(111)-oriented Si slab with each top Si atom singly terminated by H, recoil ejection of H from the surface, outermost H coordinated to 1 Si of the surface, kicked straight out along the normal, lateral cell area 1.15 nm², 0 K by r²SCAN (remark: Bader's method divides the host's own bonds unreliably) → mean partial charge from Bader analysis on the silicon attached to it before momentum transfer 0.66 e